PBEsol (partly with r²SCAN force constants) + T-matrix and Boltzmann transport run on corundum-type Ga₂O₃, P incorporated on the O sublattice, charge +5, P relaxed off the site, like an interstitial beside a vacancy, no free-carrier scattering, 1e20 defects/cm³, averaged over directions (remark: the same calculation in r2SCAN missed its lab check on dopants that give free carriers; the defect's scattering is probably a little low) finished: phonon thermal conductivity at 300 K with defect-induced force-constant changes but no mass difference = 9.43 W m⁻¹ K⁻¹
HSE06 (partly with r²SCAN force constants) + T-matrix and Boltzmann transport run on ZnTe [F4̄3m], In incorporated on the Zn sublattice, charge +1, no free-carrier scattering, 1e20 defects/cm³ (remark: the same calculation in r2SCAN missed its lab check on dopants that give free carriers; the change in the bonds probably reaches beyond the atoms calculated) finished: lattice thermal conductivity at 300 K with defect scattering from the mass difference only = 16.5 W m⁻¹ K⁻¹
HSE06 (partly with r²SCAN force constants) + T-matrix and Boltzmann transport run on 3C-SiC [F-43m], Sn on C's site, charge +3, 3 unpaired electrons, no free-carrier scattering (remark: the same calculation in r2SCAN missed its lab check on dopants that give free carriers; the defect's scattering is probably a little low; leaves out scattering by the defect's spin or reorientation; may not be converged in the phonon mesh; from a small supercell, whose images affect the defect strongly) finished: 300 K lattice thermal conductivity at a defect density of 1E17 cm-3 = 538 W m⁻¹ K⁻¹, lattice component of the thermal conductivity at 300 K with 1 × 10¹⁸ defects per cm³ = 515 W m⁻¹ K⁻¹, phonon contribution to the thermal conductivity at 300 K with 1 × 10¹⁹ defects per cm³ = 404 W m⁻¹ K⁻¹, lattice contribution to the thermal conductivity at 300 K with 1 × 10²⁰ defects per cm³ = 176 W m⁻¹ K⁻¹
r²SCAN + T-matrix and Boltzmann transport run on bixbyite In₂O₃, Mn incorporated on the In sublattice, C2-symmetric In site, charge +2, 2 unpaired electrons, no free-carrier scattering, 1e20 defects/cm³ (remark: this method missed its lab check on dopants that give free carriers; the defect's scattering is probably a little low; leaves out scattering by the defect's spin or reorientation; sensitive to a small gap between the defect's levels) finished: lattice contribution to thermal conductivity at 300 K including boundary scattering with L_b = 20 nm = 3.37 W m⁻¹ K⁻¹, lattice contribution to thermal conductivity at 300 K including boundary scattering with L_b = 100 nm = 5.50 W m⁻¹ K⁻¹, lattice contribution to thermal conductivity at 300 K including boundary scattering with L_b = 1000 nm = 9.30 W m⁻¹ K⁻¹
HSE06 (partly with r²SCAN force constants) + T-matrix and Boltzmann transport run on diamond-cubic Ge, substitutional Nb impurity, neutral, 1 unpaired electron, Nb relaxed off the site, like an interstitial beside a vacancy (remark: the same calculation in r2SCAN missed its lab check; leaves out scattering by the defect's spin or reorientation; rough, as it's largely extrapolated to long waves; rough, as its electronic state depends on the k-points) finished: 300 K lattice thermal conductivity at a defect density of 1E21 cm-3 = 11.6 W m⁻¹ K⁻¹
PBEsol (partly with r²SCAN force constants) + T-matrix and Boltzmann transport run on GaSb-I, Cu at an interstitial site, charge +1, no free-carrier scattering, 1e20 defects/cm³ (remark: the same calculation in r2SCAN missed its lab check on dopants that give free carriers; the defect's scattering is probably a little low; the host's gap nearly or wholly closes in this functional) finished: lattice contribution to thermal conductivity at 300 K including boundary scattering with L_b = 20 nm = 3.33 W m⁻¹ K⁻¹, lattice contribution to thermal conductivity at 300 K including boundary scattering with L_b = 100 nm = 6.50 W m⁻¹ K⁻¹, lattice contribution to thermal conductivity at 300 K including boundary scattering with L_b = 1000 nm = 12.1 W m⁻¹ K⁻¹
HSE06 (partly with r²SCAN force constants) + T-matrix and Boltzmann transport run on ZnInGaO₄ [R3m], Si incorporated on the Ga sublattice, ordered model, charge +1, no free-carrier scattering, 1e20 defects/cm³ (remark: the same calculation in r2SCAN missed its lab check on dopants that give free carriers; the defect's scattering is probably a little low; the real, disordered material conducts heat much less well) finished: κ_L ∥ c at 300 K = 17.2 W m⁻¹ K⁻¹
PBEsol (partly with r²SCAN force constants) + T-matrix and Boltzmann transport run on β-Si₃N₄, Hf incorporated on the Si sublattice, charge -2, no free-carrier scattering, 1e20 defects/cm³, averaged over directions (remark: the same calculation in r2SCAN missed its lab check on dopants that give free carriers; this method makes the pure crystal's conductivity far too high) finished: lattice thermal conductivity at 300 K with defect scattering from the mass difference only = 59.2 W m⁻¹ K⁻¹
r²SCAN + T-matrix and Boltzmann transport run on hexagonal GaN, Li incorporated on the Ga sublattice, neutral, 2 unpaired electrons, 1e20 defects/cm³, averaged over directions (remark: this method missed its lab check; leaves out scattering by the defect's spin or reorientation; the change in the bonds probably reaches beyond the atoms calculated; sensitive to a small gap between the defect's levels) finished: lattice contribution to thermal conductivity at 300 K including boundary scattering with L_b = 20 nm = 15.0 W m⁻¹ K⁻¹, lattice contribution to thermal conductivity at 300 K including boundary scattering with L_b = 100 nm = 29.2 W m⁻¹ K⁻¹, lattice contribution to thermal conductivity at 300 K including boundary scattering with L_b = 1000 nm = 50.8 W m⁻¹ K⁻¹